Simulation summary

When Si at the Rh Σ11 (113) symmetric tilt GB with [1-10] tilt axis (fcc) (substitutional at a Rh site 1.3 Å from the GB plane, one solute per 0.84 nm²) is calculated with r2SCAN (remark: this method missed its lab check), the segregation energy from a substitutional site in bulk Rh (negative if bound) is -0.30 eV.